Calculated properties

At the harmonic transition-state theory on rev-vdW-DF2 level, O$_{3}$* → O$_{2}$* + O* on Rh(111) with 9.9 × 10¹⁴ O atoms/cm² present beforehand (1.01 nm² of surface per periodic cell) (remark: this method missed its lab check on clean surfaces' barriers; the layer rearranges into a higher form than its reference, and a lower one may exist; the saddle has no imaginary mode on a rigid slab; the search may have missed a lower arrangement of the layer) shows a log10 of the backward rate constant in s⁻¹ (300 °C, per site at unit coverages) of -1.7. At the harmonic transition-state theory on rev-vdW-DF2 level, the reaction Al(CH3)3F* → Al(CH3)2F* + CH3* on Mo(321) (remark: this method missed its lab check on barriers) shows a log10 of the backward rate constant in s⁻¹ (300 °C, per site at unit coverages) of 1.8. At the harmonic transition-state theory on r2SCAN+rVV10//rev-vdW-DF2 level, the dissociation of adsorbed Ir(cyclo[CCH$_{2}$CH$_{2}$CHCHCH$_{2}$CH$_{2}$CH]) into adsorbed Ir and adsorbed cyclo[CCH$_{2}$CH$_{2}$CHCHCH$_{2}$CH$_{2}$CH] on Ir(111) precovered with 3.9 N per square nanometre (1.03 nm² of surface per periodic cell) (remark: the same calculation in rev-vdW-DF2 missed its lab check on clean surfaces' barriers; the layer rearranges into a higher form than its reference, and a lower one may exist; a lower path may have been missed; DFT didn't follow the whole path; the saddle is mainly another motion than the bond's breaking) shows a log10 of the backward rate constant in s⁻¹ (300 °C, per site at unit coverages) of 0.6. At the harmonic transition-state theory on r2SCAN+rVV10//rev-vdW-DF2 level, SiH$_{2}$* → SiH* + H* on the Si-terminated tetragonal MoSi$_{2}$(112) surface (remark: the same calculation in rev-vdW-DF2 missed its lab check on barriers; the surface itself rearranges) shows a log10 of the backward rate constant in s⁻¹ (300 °C, per site at unit coverages) of 4.9. According to harmonic transition-state theory on RPBE//rev-vdW-DF2, the decomposition of Si$_{2}$H$_{6}$* to SiH$_{3}$SiH$_{2}$* + H* over silicon-terminated Mo$_{3}$Si(110) with preadsorbed iodine (5.9 atoms/nm²) (1.35 nm² of surface per periodic cell) (remark: getting through the layer probably has a higher barrier) has a log10 of the backward rate constant in s⁻¹ (300 °C, per site at unit coverages) of 10.7 and a log10 of the reaction probability per collision from the gas (300 °C, if the layer doesn't block it) of -15.7. At the harmonic transition-state theory on optB88-vdW//rev-vdW-DF2 level, the reaction Sc(Me-amd)Cp2* → Sc(Me-amd)(Cp)* + (Cp)* on Sc/Si-terminated ScSi(010) (axes c < a < b) (Me-amd: N,N'-dimethylacetamidinate) (remark: the same calculation in rev-vdW-DF2 missed its lab check on barriers) shows a log10 of the backward rate constant in s⁻¹ (300 °C, per site at unit coverages) of 4.9 and a log10 of the reaction probability per collision from the gas (300 °C) of 0.0. At the harmonic transition-state theory on optB88-vdW//rev-vdW-DF2 level, decomposition of Si$_{3}$H$_{8}$* to SiH$_{3}$SiH$_{2}$SiH$_{2}$* + H* on Co/Si-terminated CoSi(100) preloaded with 1.9 (Cp)/nm² (1.56 nm² of surface per periodic cell) (remark: the same calculation in rev-vdW-DF2 missed its lab check on clean surfaces' barriers; an adsorbate has partly split) shows a log10 of the backward rate constant in s⁻¹ (300 °C, per site at unit coverages) of 7.8. At the harmonic transition-state theory on rev-vdW-DF2 level, the decomposition of adsorbed cyclo[CH(SiI$_{3}$)CHCHCHCH] to surface-bound cyclopentadienyl and SiI$_{3}$ on the silicon-terminated (021) face of C49-TiSi$_{2}$ (lattice constants a < c < b) (remark: this method missed its lab check on barriers; the surface itself rearranges; an adsorbate has partly split) shows a log10 of the backward rate constant in s⁻¹ (300 °C, per site at unit coverages) of -1.7.